First-principles data

When L12 PtAu3 (Pm-3m) is calculated with DFT-PBE, the mixing energy relative to Pt and Au in the Fm3̄m structure is 36.05 meV atom⁻¹.
We ran DFT-r2SCAN on Pt₃Au (Pm3̄m) (remark: doubtful) and found that its mixing energy relative to Pt and Au in the Fm3̄m structure is 58.29 meV atom⁻¹.